crystal & symmetry & system & method & remark & result \\
\hline
gas-phase reaction HfCpCl3 + Si(NH2)(OSiH3)3 → Hf(NH2)Cl3 + Si(OSiH3)3(cyclo[CHCHCHCHCH]) & - & second reactant: a molecular model of an amino group on oxide; surface modeled: silicon oxynitride & transition-state theory with Eckart tunneling on PBE0-D3(BJ)//ωB97X-D3(BJ) & not checked against measurements; another of the model's groups binds in the highest saddle, which may lie too low & log10 k at 100 °C (high-pressure limit, k in cm³ molecule⁻¹ s⁻¹) -33.1; log10 k at 200 °C (high-pressure limit, k in cm³ molecule⁻¹ s⁻¹) -30.1; log10 k at 300 °C (high-pressure limit, k in cm³ molecule⁻¹ s⁻¹) -28.0; log10 k at 400 °C (high-pressure limit, k in cm³ molecule⁻¹ s⁻¹) -26.6 \\
dissociation of adsorbed 1,3-cyclohexadiene into adsorbed cyclo[CH$_{2}$CHCHCHCHCH] and adsorbed H on Ni(111) & - & chd: 1,3-cyclohexadiene & harmonic transition-state theory on rev-vdW-DF2 & this method missed its lab check on barriers & decadic logarithm of the forward rate coefficient in s⁻¹ at 200 °C 12.5; decadic logarithm of the forward rate coefficient in s⁻¹ at 300 °C 12.5; decadic logarithm of the forward rate coefficient in s⁻¹ at 400 °C 12.6; lg(k$_{rev}$/s⁻¹) at 300 °C, site-normalised, unit coverages 6.9; base-10 logarithm of the reactive sticking coefficient at 300 °C 0.0 \\
gas-phase reaction Rh(iPr-amd)(CO)2 → Rh(iPr-amd)(CO) + CO & - & iPr-amd: N,N'-diisopropylacetamidinato & a collision-limit estimate on ωB97M-V//PBE0-D3(BJ) & not checked against measurements & upper-limit estimate of log10(k$_{∞}$ / s⁻¹) at T = 200 °C -3.9; upper-limit estimate of log10(k$_{∞}$ / s⁻¹) at T = 300 °C -0.1; upper-limit estimate of log10(k$_{∞}$ / s⁻¹) at T = 400 °C 2.7 \\
amorphous 1:3:6 indium-gallium-zinc oxide & - & In atom (neighbours O at 2.05, 2.21, 2.24 and 2.30 Å; H at 1.72 Å; nearest metal Zn at 3.02 Å; 1.72 Å from the defect) at an O vacancy holding two H (charge 0; as two H on metals; the missing O was bonded to 1 In, 1 Ga and 2 Zn; nearest metals Ga at 1.8 Å, Zn at 1.8 Å, Zn at 2.5 Å, In at 2.9 Å and Zn at 3.5 Å) & r²SCAN & not checked against measurements; a learned potential made the glass; includes a lasting rearrangement of the glass; with the core hole its sign may differ & initial-state chemical shift of the In 1s binding energy from its mean in the defect-free film 0.36 eV; defect-induced initial-state shift in the In 1s binding energy of the same atom 0.08 eV \\
H$_{2}$* → 2 H* on Al/Ir-terminated IrAl(110) & - & - & RPBE//rev-vdW-DF2 & not checked against measurements & ΔE of reaction with adsorbates at infinite separation -1.04 eV \\
single Cl atom adsorbed on clean orthorhombic NiSi(010) (Pnma axes, b shortest) & - & - & rev-vdW-DF2 & the same calculation in r2SCAN+rVV10 missed its lab check on barriers; probably depends on the cell's size; the thin slab distorts; the surface is metastable, as it has a lower form & E$_{a}$ for hopping along the fast-diffusion direction 0.364 eV; hopping diffusion barrier E$_{hop}$ along the next-easiest direction after the easiest 0.828 eV \\
wurtzite GaN & P6$_{3}$mc & aluminum substituting for gallium paired with a native nitrogen interstitial, charge -1, C1 symmetry, local vibrational mode: the 6th highest of 8, in a phonon gap & r²SCAN & - & squared amplitude of the normalized mass-weighted eigenvector on one N atom at a distance of 1.49 Å from the defect N 0.29; fractional contribution of the defect's nitrogen atom to the kinetic energy of the mode 0.28; fractional contribution of the defect's aluminum atom to the kinetic energy of the mode 0.15; kinetic energy fraction of the mode localized on a Ga neighbor at 1.81 Å from the defect N 0.05; normalized kinetic energy distribution (KED) weight in the mode for a neighboring N atom 1.93 Å away from the defect's Al 0.02; polar angle θ of the displacement relative to c (defect N) 6 degrees \\
the gas-phase dissociative electron attachment e⁻ + IrOCl → IrO + Cl⁻ & - & - & PBE0-D3(BJ)//ωB97X-D3(BJ) & not checked against measurements; a ground state's spin is unsure & thermochemical threshold E$_{th}$(0 K) 0.47 eV \\
gas-phase electron-impact dissociative ionization Sb(SH)$_{2}$ + e⁻ → SH⁺ + Sb(SH) + 2e⁻ & - & - & PBE0-D3(BJ)//ωB97X-D3(BJ) & not checked against measurements & thermochemical threshold E$_{th}$(0 K) 12.85 eV \\
AlMe2Cl adsorbed on α-cristobalite SiO2(101) with 4.9 F per nm² & - & molecular adsorption, coverage 0.61 nm⁻² & HSE06-D3//r2SCAN+rVV10 & not checked against measurements & adsorption energy with respect to 1/2 (AlMe2Cl)2(g) 0.06 eV \\
gaseous NHtBu & - & name: tert-butylaminyl radical & binary-encounter-Bethe (BEB) theory on Hartree-Fock orbitals with an ωB97M-V threshold & not checked against measurements; its ionization threshold is unsure & electron-impact total ionization cross section (TICS) at 70 eV 12.3 Å²; electron-impact total ionization cross section (TICS) at 100 eV 12.1 Å²; electron-impact total ionization cross section (TICS) at 200 eV 9.72 Å²; electron-impact total ionization cross section (TICS) at 500 eV 5.74 Å²; electron-impact total ionization cross section (TICS) at 1000 eV 3.49 Å² \\
the reaction IrH(PF3)3* → Ir(PF3)3* + H* on Ir(111) & - & - & r2SCAN+rVV10//rev-vdW-DF2 & this method puts whole depositions too far uphill & ΔE of reaction with adsorbates at infinite separation -0.26 eV \\
bare Pd(111) slab & - & C atom (in C3H9Si; bonded to 3 H and Si; one of 3 alike) of the adsorbed product of the step SiMe3(NMe2) → SiMe3* + NMe2*, areal coverage of 0.95 per square nanometer & RPBE ΔSCF on r2SCAN+rVV10 geometries & not checked against measurements; the product may have lower forms & C 1s core-level shift vs. C bound to 3 H and Si in gas-phase DMATMS after adding the work function of the adsorbate-free surface -1.19 eV \\
gas-phase dissociation SnCl2(SMe2)⁺ → SnCl(SMe2)⁺ + Cl & - & - & ωB97M-V//ωB97X-D3(BJ) & not checked against measurements & ΔE$_{diss}$(0 K) 1.75 eV \\
LaF$_{3}$(0001) & - & reaction La(PMe3)* + 3 F* → La vacancy + LaF3(PMe3)(g) at a top La atom (originally bonded to 9 F), 1.33 nm² surface cell & rev-vdW-DF2//r2SCAN+rVV10 & not checked against measurements & E$_{des}$(etch product) 5.31 eV \\
first transition state in the aqueous cleavage of the Si-O bond of Si(CH2SiH3)(OH)2-OSiH3 (a cluster model of a low-k film or a silane's monolayer) by OH⁻ & - & 3 further explicit waters, etchant at 1 mol/L, associative path; at this point: Si-O forms & ωB97M-V/SMD//B3LYP-D4 & - & Si-O WBO (bond to leaving group) 0.62; IAO-derived charge of the silicon center 1.78 e; q$_{IAO}$(leaving O) -1.03 e; Si-O WBO (bond being formed) 0.22 \\
diamond-cubic Ge & - & nitrogen on a lattice site paired with silicon on a lattice site, at the measured lattice, charge +1, C3v symmetry, local vibrational mode: the 3rd highest of 4, shared by the defect's N and Si, 2-fold degenerate & RPBE & - & harmonic mode frequency ω (64-site supercell, Brillouin zone sampled at one point) 322 1/cm \\
a-SiCN:H with 39 at.% H (modeled as Si$_{36}$N$_{22}$C$_{28}$H$_{54}$) & - & reaction Si-CH3 + NH3 → Si-NH2 + CH4 of one molecule with one Si-CH3 bond, attack on Si bonded to 1 N and 3 C, cleaving one typical 1.87 Å bond to C that carries 3 H and 1 Si, at 105°, 113° and 116° to that bond & r2SCAN+rVV10 & this method missed its lab check on reaction energies; the glass is a bond-switching model & E$_{products}$ − E$_{reactants}$ (free molecule and empty glass as reactants, byproduct removed to the gas phase) -0.81 eV \\
single nickel adatom at a close-packed step of Mo(110) & - & - & transition-state theory on PBEsol with r2SCAN+rVV10's prefactor & the same calculation in r2SCAN+rVV10 missed its lab check on barriers & hopping rate per path for step descent at 25 °C 0.0051 s⁻¹; hopping rate per path for step descent at 100 °C 4.3 s⁻¹; hopping rate per path for step descent at 250 °C 9300 s⁻¹; hopping rate per path for step descent at 400 °C 660000 s⁻¹ \\
gas-phase dissociation Mo(O)EtCl → Mo(O)Et + Cl & - & - & CCSD(T)//ωB97X-D3(BJ) & not checked against measurements; some of this molecule's thresholds have a large triples correction; a ground state's spin is unsure & dissociation energy at 0 K 4.71 eV \\
atomic hydrogen adsorbed as a layer on Al/Sc-terminated Al$_{3}$Sc(111) & - & surface cell area 1.16 nm² & r2SCAN+rVV10//rev-vdW-DF2 & not checked against measurements & mean formation energy per adsorbate at 0.9 per nm², against H$_{2}$(g) -0.51 eV; mean formation energy per adsorbate at 3.4 per nm², against H$_{2}$(g) -0.47 eV; mean formation energy per adsorbate at 6.9 per nm², against H$_{2}$(g) -0.42 eV; mean formation energy per adsorbate at 10.3 per nm², against H$_{2}$(g) -0.34 eV; mean formation energy per adsorbate at 13.8 per nm², against H$_{2}$(g) -0.28 eV; mean formation energy per adsorbate at 17.2 per nm², against H$_{2}$(g) -0.17 eV \\
β-Si$_{3}$N$_{4}$(0001) with NH$_{2}$ and NH coverages of 6.0 and 6.0 nm⁻² & - & band of the antisymmetric deformation of CH3 bonded to O (6 modes per cell) at the reacting site after the step N-H* + Hf(OMe)4 → N-Hf(OMe)3* + MeOH, cell area 1.5 nm² & GGA-PBEsol & not checked against measurements; the product may have lower forms; rough, from few k-points & infrared band strength per cell, summed over the two in-plane axes 23 km/mol \\
6R-CaSi$_{2}$ & R-3m & single-crystalline, (11-20) top surface, I ∥ [1-100], specularity parameter p = 0 at all surfaces & r2SCAN + a Boltzmann size-effect model & not checked against measurements; its bulk resistivity comes from a calculation that missed its lab check & ρ$_{film}$ (5 nm, 295 K) 61.8 μΩ-cm; ρ$_{film}$ (10 nm, 295 K) 45.6 μΩ-cm; ρ$_{film}$ (20 nm, 295 K) 36.4 μΩ-cm \\
amorphous In-Ga-Zn oxide (In:Ga:Zn = 1:3:2) & - & O atom (neighbours Zn at 1.95 Å (which has 4 O), Zn at 2.02 Å (3 O), In at 2.08 Å (6 O), Zn at 2.09 Å (5 O); 2.64 Å from the defect) at an O vacancy holding two H (charge 0; as two H on metals; the missing O was bonded to 1 Ga and 3 Zn; nearest metals Ga at 1.8 Å, Zn at 2.0 Å, Zn at 2.2 Å, Zn at 2.2 Å and Ga at 3.0 Å) & r2SCAN ΔSCF & not checked against measurements; a learned potential made the glass & O 1s chemical shift in binding energy, referenced to the average of all O sites in the defect-free film -0.34 eV \\
symmetrical tilt grain boundary (11-21)[1-100] in hcp hafnium & - & - & r²SCAN & not checked against measurements & W$_{sep}$ referenced to bulk-cut surfaces after relaxation 3.79 J m⁻²; ideal brittle fracture energy of the perfect lattice on the GB planes 4.21 J m⁻² \\
dhcp La & P63/mmc & r2SCAN structure & HSE & the structure isn't fully relaxed; the lattice has imaginary phonons at 295 K in one or more functionals & product of bulk resistivity and electron mean free path for current along a, with constant mean free path 13.5 ×10⁻¹⁶ Ω m²; ρλ along the c axis at constant λ 11.5 ×10⁻¹⁶ Ω m²; ρλ product (constant mean free path, from the direction-averaged conductivity) 12.8 ×10⁻¹⁶ Ω m² \\
metal–ferroelectric–metal stack (P4mm BaTiO$_{3}$ (001) film, CoAl (001) electrodes with Co termination, short-circuited) & - & 16 cation planes thick, ending in TiO2 below and BaO above, CsCl-type CoAl strained to fit the film, abrupt single-domain model, at the top electrode & spin-polarized r2SCAN+rVV10 on geometries relaxed without spin & the same calculation in r2SCAN+rVV10 missed its lab check; carriers spilled into the film in r2SCAN+rVV10, so barriers and fields reflect a pinned band edge, not the interface; sensitive to spin; includes any change in the interface's bonding & Δφ$_{Bn}$ on switching P from pointing toward the electrode to pointing away from it 0.34 eV \\
gas-phase dissociation RhMeF2 → RhF2 + CH3 & - & - & CCSD(T)//ωB97X-D3(BJ) & not checked against measurements & dissociation energy at 0 K 1.90 eV \\
gaseous SiMe2Et & - & name: ethyldimethylsilicon & ωB97M-V//ωB97X-D3(BJ) & not checked against measurements & VIE 7.03 eV; first adiabatic ionization energy 5.97 eV; VEA 0.36 eV; anion vertical electron detachment energy (VEDE) 1.48 eV \\
(Ga, Nb) co-doped SrHfO$_{3}$ perovskite (1 Ga and 1 Nb on Hf sites per 8 f.u.) & - & most stable configuration found, fully relaxed, P-1 symmetry, pseudocubic a ≤ b ≤ c & PBEsol on r2SCAN+rVV10 geometries & this method missed its lab check & ε$_{∞}$,aa 4.57; high-frequency relative permittivity ε$_{∞}$ in the b direction 4.58; optical permittivity ε$_{∞}$ along c 4.55 \\
gaseous SnClI3 & - & name: chlorotriiodotin & ωB97M-V without VV10//ωB97X-D3(BJ) & not checked against measurements & average static electronic dipole polarizability 23.9 Å^3 \\
silicon (100)-(2×1) with a single fluorine on each dimer atom & - & etch step (*Si)2(*SiF)Si• + SF6(g) → (*Si)2(*SiF)SiF + SF5(g) (the dangling bond taking F from SF6), 1.18 nm² surface cell & RPBE//r2SCAN+rVV10 & not checked against measurements; its electronic state is in doubt & energy of reaction from the isolated reactants to the adsorbed products, without desorption -1.37 eV; energy to desorb the gaseous product -0.27 eV \\